DFT results

A free-standing 2D crystal of GaS (in-plane strain: +1.5%, biaxial) was studied in LDA, where its m_e* equals 0.19 m0. ordered Sc0.4In0.2Ga0.4N in R3m, #160 was studied in r2SCAN, where its m_e* equals 0.48 m0. Within GLLB-SC, BaSrTi2O6 in Fm-3m (+1.5% biaxial strain in the (001) plane, other dimensions held) is found to have a m_e* of 0.79 m0. A free-standing 2D crystal of Bi2S3 was studied in PBEsol, where its m_e* equals 0.14 m0. Within PBEsol, ZnTe in R3m is found to have a m_e* of 0.09 m0. Experimentally, ZnTe (F-43m) has an electron mass of 0.116 m_e (magneto-optical). NbO4Sc in P21, #4 was studied in r2SCAN (remark: doubtful), where its m_e* equals 2.69 m0. Within PBEsol, Ga2O6ScY in P-3m1, #164 is found to have a m_e* of 0.36 m0. Within revTPSS, AlGaN3Y in Imm2, #44 is found to have a m_e* of 0.18 m0.